Computed values

- Nb$_{2}$Be$_{17}$ in #166: r2SCAN+SOC (remark: The undoped crystal's own electrons and holes change the coefficient by 10 μV/K or more up to 10²¹ per cm³ at 300 K, up to 10²¹ at 600 K and up to 10²¹ at 900 K, and the second set's often at heavier doping and lower temperature too. Those values hang on the overlap, and on giving electrons and holes the same relaxation time) undoped electrical conductivity over relaxation time at room temperature 390 ×10¹⁸ per Ω m s, undoped electrical conductivity over relaxation time at 600 K 380 ×10¹⁸ per Ω m s, undoped electrical conductivity over relaxation time at 900 K 370 ×10¹⁸ per Ω m s